hafnium diarsenide in P4/nmm by PBEsol (remark: without LO-TO splitting) => top zone-centre optical mode 230 cm-1
ordered In<sub>0.25</sub>Ga<sub>0.75</sub>As<sub>0.5</sub>Sb<sub>0.5</sub> in R3m by PBEsol (remark: without LO-TO splitting) => top zone-centre optical mode 251 cm-1
SrAlB<sub>2</sub>O<sub>6</sub> in R-3 by MACE-MPA-0 (machine-learned potential) (remark: without LO-TO splitting) => top zone-centre optical mode 1099 cm-1
ordered Zr<sub>0.75</sub>Hf<sub>0.25</sub>Si in Pm by MACE-MPA-0 (machine-learned potential) (remark: without LO-TO splitting) => top zone-centre optical mode 350 cm-1
CsRbSn2O3 in R-3m, -1.6% biaxial strain in the (10-10) plane by LDA (remark: without LO-TO splitting) => top zone-centre optical mode 683 cm-1
Hg4SSeTe2 in I-42m, -1.2% uniaxial strain along [110] by PBEsol (remark: without LO-TO splitting) => top zone-centre optical mode 236 cm-1
LaAlPAs in P-4m2 by PBEsol (remark: without LO-TO splitting) => top zone-centre optical mode 369 cm-1
Au<sub>5</sub>Ag in P4/mmm by MACE-MPA-0 (machine-learned potential) (remark: without LO-TO splitting) => top zone-centre optical mode 136 cm-1
Cr2MoVN4 in P3m1 by r²SCAN (remark: without LO-TO splitting) => top zone-centre optical mode 634 cm-1
alpha-lithium iodate, at a pressure of 5 GPa by PBEsol (remark: without LO-TO splitting) => top zone-centre optical mode 784 cm-1 [expt.: LiIO3 (P63) at ambient pressure: highest zone-centre phonon 848 cm⁻¹ (single crystal, E1 polar mode, Raman)]
ordered PbSi<sub>0.25</sub>Ge<sub>0.75</sub> in P3m1, -2.25% biaxial (10-10) strain at constant perpendicular cell length by r²SCAN (remark: without LO-TO splitting) => top zone-centre optical mode 352 cm-1
β1-Cu<sub>3</sub>Al in Fm-3m, +0.75% [111] uniaxial strain by BLYP (remark: without LO-TO splitting) => top zone-centre optical mode 262 cm-1
CaCdSe<sub>2</sub> in R-3m by PET-OMat-S+D3(BJ) (machine-learned potential) (remark: without LO-TO splitting) => top zone-centre optical mode 207 cm-1
Cu<sub>4</sub>Si in I4/m by LDA (remark: without LO-TO splitting) => top zone-centre optical mode 309 cm-1
Cs<sub>2</sub>TiBr<sub>4</sub>Cl<sub>2</sub> in I4/mmm by r²SCAN (remark: without LO-TO splitting) => top zone-centre optical mode 332 cm-1
SnNb<sub>2</sub>GaSb<sub>2</sub> in P-4m2 by HSE06 (remark: without LO-TO splitting) => top zone-centre optical mode 239 cm-1